Computed values

| Compound | Symmetry | Theory | Calculated bandgap [eV] |
|---|---|---|---|
| half-Heusler ScAuSn | F-43m | HSE06 | 0.3 |
| In2Sn2O6IBr | Fmmm | PBE | 0.0 |